Calculated properties

* (101) surface of α-cristobalite SiO2 with 4.9 Q³ silanols/nm², band of the umbrella of CH3 bonded to N (6 modes per cell) at the reacting site after the step O-H* + HfCp(NMe2)3 → O-Hf(NMe2)3* + CpH, lateral cell size 1.6 nm²: DFT (PBEsol) (remark: not checked against measurements; the product may have lower forms) infrared intensity per cell for polarization perpendicular to the surface 4.5 km/mol
* Zn2SnO4 (P4122) with Mo on 12.5% of the Sn sites (1.5×10²¹ cm⁻³), periodic array of neutral dopants, at the undoped r2SCAN lattice, no spin-orbit coupling: LAK on r2SCAN geometries (remark: not checked against measurements; other states lie between the host-like edges) theoretical gap between occupied and unoccupied bands of the doped supercell at the sampled k-points 0.659 eV
* HfC (space group Fm-3m, No. 225), Mo solute, element-rich limits at μi = μi(pure element) or where a vacancy formation energy reaches zero, other compounds neglected: optB86b-vdW on r2SCAN geometries (remark: the same calculation in r2SCAN missed its lab check; this route is in doubt) activation energy for Hf-vacancy-mediated diffusion at equilibrium under Hf-rich conditions, referenced to the most stable site 13.34 eV, Q (V_Hf mechanism, equilibrium, C-rich, from the most stable site) 11.92 eV
* the reactant complex of the gas-phase abstraction Cu(dmap)2 + OH → Cu(CH3N(CH2)CH2CH(CH3)O)(dmap) + H2O, singlet; dmap: 1-dimethylamino-2-propoxide: PBE0-D3(BJ)//ωB97X-D3(BJ) (remark: not checked against measurements) relative enthalpy at 298 K (vs. separated reactants) -93.3 kJ/mol
* (2×1)-reconstructed Si(100) surface with each dimer atom capped by a single H, band of the skeletal bend at Si bonded to C, two O and Si (mixed with the Si-Si stretch of Si bonded to C, two O and Si; the highest in wavenumber of 3 such; one mode per cell) at the reacting site after the step Si-H* + SiPh(OMe)3 → Si-SiPh(OMe)2* + MeOH, lateral cell size 1.2 nm²: rev-vdW-DF2 (remark: not checked against measurements; the product may have lower forms) infrared intensity per cell for polarization perpendicular to the surface 45 km/mol
* WSi2 (space group I4/mmm, No. 139), interstitial hydrogen diffusion: RPBE on rescaled r2SCAN geometries (remark: not checked against measurements) diffusion barrier in the (001) plane without zero-point correction 0.31 eV, energy barrier to diffusion parallel to the (001) plane with zero-point vibrational energy from r2SCAN 0.32 eV
* protonolysis reaction Ti(OH)3I(g) + H2O(g) → Ti(OH)4(g) + HI(g): PBE0-D3(BJ)//ωB97X-D3(BJ) (remark: the same calculation in ωB97M-V missed its lab check on activation energies; the saddle lies below the separated products) enthalpic barrier at 298 K from infinitely separated reactants along the singlet reaction path 5.9 kJ/mol
* protonolysis reaction Hf(CH3O)2(OH)2(g) + H2O(g) → Hf(CH3O)(OH)3(g) + CH3OH(g): ωB97M-V//ωB97X-D3(BJ) (remark: this method missed its lab check on transition metals' reaction enthalpies) heat of reaction ΔH at 298 K 7.3 kJ/mol, ΔrG(100 °C, 1 bar) 0.4 kJ/mol, ΔrG(200 °C, 1 bar) -2.3 kJ/mol, ΔrG(300 °C, 1 bar) -5.1 kJ/mol, ΔrG(400 °C, 1 bar) -8.1 kJ/mol
* GaN, layered hexagonal, buckling suppressed by constraint, cation-site dopants Mg (8.33%) and Ta (4.17%), unstressed, disorder represented by a single Ga42Mg4Ta2N48 quasirandom cell: HSE06 on r2SCAN+rVV10 geometries (remark: this method missed its lab check) theoretical band-gap energy (counting any defect levels) 2.66 eV
* silicon-doped AlP (F-43m) with a dopant concentration of 3.8×10²⁰ atoms/cm³ (1.56% of the phosphorus replaced), periodically repeated neutral impurity with -43m point symmetry, at the pure host's r2SCAN lattice constants, SOC not included: r2SCAN meta-GGA (remark: not checked against measurements; another form is close in energy, and other methods may prefer it; its carriers are neither clearly free nor bound) conduction-band shift ΔEc relative to the undoped crystal, aligned at the host cores 0.015 eV, spectral weight retained by the conduction band edge 100 %, Si character of the CBM 0.5 %, energy of the minority-spin conduction band edge relative to the majority-spin edge 0.004 eV
* baddeleyite (ZrO2), carbon-scandium pair (C_O–Sc_Zr), charge 0, spin 1/2, on the O site with 3 Zr at a mean 2.09 Å, about C1 symmetry, nucleus: Sc with 6 O at 2.07 to 2.26 Å and 1 C at 2.30 Å, part of the defect, 2.3 Å from the atom with the most spin: PBEsol on HSE06 geometries (remark: not checked against measurements; this charge is never the stable one) ⁴⁵Sc quadrupolar coupling constant CQ 16.1 MHz
* the reactant complex of the gas-phase protolysis Ta(CH3O)Br4 + CH3OH → Ta(CH3O)2Br3 + HBr, singlet: ωB97X-D3(BJ) distance between the Ta and Br atoms whose bond is broken in the reaction 2.53 Å, Mayer bond order of the Ta–Br bond broken in the reaction 0.96, distance between the H and O atoms whose bond is broken in the reaction 0.97 Å, Mayer bond order of the H–O bond broken in the reaction 0.91, Ta-O internuclear distance for the bond formed in going from reactants to products 2.25 Å, tantalum-oxygen bond order from Mayer analysis for the bond that the reaction forms 0.41